DFT results

crystal	system	method	remark	F-C separation at the saddle point (bond broken in the reaction) [Å]	lower bound on the imaginary frequency of the transition state [1/cm]
bare RuAl(110)	etch step CF4(g) → CF3 (on 2 Ru) + F (on 1 Al and 1 Ru) (CF4 breaking its C-F bond), 1.00 nm² cell	r²SCAN+rVV10	r2SCAN+rVV10's magnetism here may be an artefact	1.90	441